First-principles data

At the r²SCAN level, Nb7Co6 in R-3m shows an average Bader volume of Nb of 15.1 Å³ and an average Bader volume of Co of 13.5 Å³.

At the r²SCAN+rVV10 level, KRbTe5 in Cm shows an E_hull of 0.0 meV/atom, an atomisation energy per atom of 2.67 eV/atom, a calculated density of 4.80 g/cc and an energy of formation including the spin-orbit interaction of -0.627 eV/atom.